With DFT-LDA, we obtain for InGa3P4 in R3m an average volume per atom of 21.0 Å3/atom.
Calculations on Al2MgBaSi in #44 with HSE06 hybrid DFT yield a calculated bandgap energy of 0.00 eV.
With DFT-LDA, we obtain for SnIr3V2 in #123 (remark: doubtful: it includes the strain energy of another functional's geometry) an enthalpy of formation of -0.27 eV atom⁻¹.
With r2SCAN meta-GGA, we obtain for Zr2HfGeO8 in #111 an enthalpy of formation of -3.29 eV atom⁻¹.